AlInZnO4 (space group R3m) was studied in SevenNet-0 (machine-learned potential), where its mean atomic volume equals 12 A^3/atom.
Pb2KPCl2 (space group P-6m2) (at 4 GPa) was studied in PBEsol (remark: without LO-TO splitting), where its highest optical phonon frequency at Γ equals 262 cm⁻¹.